{"formula": "tetragonal ordered Hg0.25Cd0.75Te", "sg": "I-42m, #121", "case": "(102) surface plane, terminated by HgCd3Te4 over HgCd3Te4", "xc": "r2SCAN+rVV10", "Δz of surface Te (positive away from the slab center) [Å]": 0.24, "Δz of surface Cd (positive away from the slab center) [Å]": -0.61, "Δz of surface Hg (positive away from the slab center) [Å]": -0.61}
{"formula": "rhombohedral LaAlO3", "case": "V_La-Si_Al pair", "xc": "PBE0", "binding energy ((Si_Al-V_La)′ from Si_Al^• + V_La′′, positive if bound) [eV]": 0.25, "binding energy ((Si_Al-V_La)′′ from Si_Al^• + V_La′′′, positive if bound) [eV]": 0.34}
{"formula": "HfSnO4", "sg": "Cmmm", "case": "F on O's site, site 4h at 0.2 0 0.5", "xc": "r2SCAN with HSE06 band edges", "remark": "further charges may be stable", "N_unpaired (q = +1)": 0.00, "N_unpaired (q = 0)": 1}
{"formula": "orthorhombic Si2N2O", "case": "vanadium hopping between interstitial positions, 2+ charge state, unpaired electrons: 3", "xc": "HSE06 hybrid DFT", "barrier to migration in the [0 0 1] direction [eV]": 0.64}
{"formula": "tetragonal Cu3FeS4", "sg": "I-42m, #121", "case": "(001) surface plane, terminated by half a plane of Cu over 2 S", "xc": "r2SCAN meta-GGA", "tensile surface stress τ averaged over in-plane directions [N/m]": -0.5}
{"formula": "cubic ZnS", "case": "V_Zn-Ag_Zn pair", "xc": "HSE06 hybrid DFT", "remark": "Ag_Zn–v_Zn can rearrange into a lower defect", "spin magnetic moment in the -1 charge state [Bohr magnetons]": 0, "spin magnetic moment in the -2 charge state [Bohr magnetons]": 1, "spin magnetic moment in the -3 charge state [Bohr magnetons]": 0}
{"formula": "orthorhombic MgCuP", "sg": "Pnma, #62", "case": "Zn_Cu", "xc": "r2SCAN with HSE06 band edges", "remark": "further charges may be stable", "donor level (+/0) above Ev [eV]": 0.48, "donor level (+/0) below Ec [eV]": 0.01}
{"formula": "orthorhombic Pb6CdTeO10", "sg": "C222_1, #20", "case": "(011) surface plane, terminated by O (out of CdO) over 2 Pb (out of Pb2O2), 2 O (out of Pb2O2), PbO, Cd (out of CdO) and O", "xc": "r2SCAN meta-GGA", "energy of filled surface states above the top of the valence band [eV]": 0.11, "tensile surface stress τ averaged over in-plane directions [N/m]": 0.3}
{"formula": "anatase TiO2", "sg": "I41/amd", "case": "Fe on Ti's site, in the growth that favours it most", "xc": "r2SCAN with HSE06 band edges", "remark": "further charges may be stable", "formation energy in the +1 charge state with the Fermi level at the valence band maximum [eV]": -0.15, "formation energy in the 0 charge state with the Fermi level at the valence band maximum [eV]": 1.33, "formation energy in the -1 charge state with the Fermi level at the valence band maximum [eV]": 2.87, "formation energy in the -2 charge state with the Fermi level at the valence band maximum [eV]": 6.25}
{"formula": "orthorhombic SrAgAsO4", "sg": "Cmcm, #63", "case": "(112) surface plane, terminated by O over O, from the bulk band edges", "xc": "r2SCAN meta-GGA", "IP [eV]": 5.4}
{"formula": "tetragonal ordered AgIn0.5Ga0.5Te2", "sg": "I-4, #82", "case": "V_Te, under the most favorable growth conditions for the defect", "xc": "r2SCAN+rVV10 with HSE06 band edges", "formation energy in the +2 charge state with the Fermi level at the valence band maximum [eV]": 1.67, "formation energy in the +1 charge state with the Fermi level at the valence band maximum [eV]": 2.38, "formation energy in the 0 charge state with the Fermi level at the valence band maximum [eV]": 1.98, "formation energy in the -1 charge state with the Fermi level at the valence band maximum [eV]": 2.47, "formation energy in the -2 charge state with the Fermi level at the valence band maximum [eV]": 3.35}
{"formula": "La3In4Ge", "sg": "I4/mcm", "case": "(100) surface, ending in La over 2 In", "xc": "r2SCAN meta-GGA", "specific surface energy [J/m2]": 0.9}
{"formula": "orthorhombic SrCaMgSbAs", "sg": "Cmc2_1, #36", "case": "Al_Mg, under the most favorable growth conditions for the defect", "xc": "r2SCAN+rVV10 with HSE06 band edges", "defect formation energy E^f for a mid-gap Fermi level [eV]": 0.44}
{"formula": "olivine-type Ca2GeO4", "case": "Ge_i", "xc": "HSE06 hybrid DFT", "remark": "further charges may be stable", "ZPL (h⁺ capture at q = +1) [eV]": 3.43, "E_rel (h⁺ capture at q = +1) [eV]": 1.37, "vertical emission energy for radiative hole capture by the +1 state [eV]": 2.06, "full width at half maximum of the emission band at 300 K for hole capture at charge +1 [eV]": 0.72}
{"formula": "triclinic Yb2Te5O13", "sg": "P-1, #2", "xc": "r2SCAN+rVV10", "electron affinity (EA) of a single layer [eV]": 5.02, "overall nucleus-to-nucleus thickness of the 2D sheet [Å]": 10.69, "repeat distance per layer in the bulk [Å]": 10.40, "d_min (interlayer, atom to atom) [Å]": 2.68}
{"formula": "LiGe", "sg": "I41/a", "case": "(110) surface, ending in Li over Ge", "xc": "r2SCAN meta-GGA", "work function [eV]": 3.8}
{"formula": "tetragonal Nb2Ir2GaSb", "sg": "I-42d, #122", "case": "Te_Sb", "xc": "HSE06 hybrid DFT", "remark": "further charges may be stable", "donor level (+/0) above Ev [eV]": 0.97, "donor level (+/0) below Ec [eV]": 0.00}
{"formula": "Cd2BeO3", "sg": "Cmc21", "case": "V on Cd's site", "xc": "r2SCAN with HSE06 band edges", "remark": "further charges may be stable", "N_unpaired (q = +3)": 0.00, "N_unpaired (q = +2)": 1}
{"formula": "Y2Ir3Al", "sg": "R-3m", "case": "(10-11) surface, ending in Y over Ir2Al", "xc": "r2SCAN meta-GGA", "work function [eV]": 2.2}
{"formula": "half-Heusler ZrNiSn", "sg": "F-43m", "case": "Ga on Sn's site", "xc": "HSE06 hybrid DFT", "acceptor level (0/−) above Ev [eV]": 0.03, "acceptor level (0/−) below Ec [eV]": 0.55}
{"formula": "tetragonal LaCuOS", "sg": "P4/nmm, #129", "case": "N_S, under the most favorable growth conditions for the defect", "xc": "r2SCAN with HSE06 band edges", "remark": "further charges may be stable", "defect formation energy E^f for a mid-gap Fermi level [eV]": 3.44}
{"formula": "beta-Si3N4", "sg": "P6_3/m, #176", "case": "B_Si-Al_Si pair", "xc": "PBE0", "remark": "the host may rearrange around Al_Si–B_Si(+1)", "donor level (+/0) above Ev [eV]": 0.57}
{"formula": "orthorhombic ZnGa2O4", "sg": "Imma, #74", "case": "V_Ga, Wyckoff position 4e at (0, 0.25, 0.63)", "xc": "HSE06 hybrid DFT", "remark": "further charges may be stable", "transition level (3+/+) above Ev [eV]": 0.80, "transition level (3+/+) below Ec [eV]": 2.56, "donor level (+/0) above Ev [eV]": 1.23, "donor level (+/0) below Ec [eV]": 2.13, "transition level (0/2−) above Ev [eV]": 1.45, "transition level (0/2−) below Ec [eV]": 1.91}
{"formula": "rhombohedral ordered Mg0.5Cd0.5Te0.5Se0.5", "sg": "R3m, #160", "case": "Nd_Cd", "xc": "HSE06 hybrid DFT", "remark": "4f levels left out", "donor level (+/0) above Ev [eV]": 1.80, "donor level (+/0) below Ec [eV]": 0.03}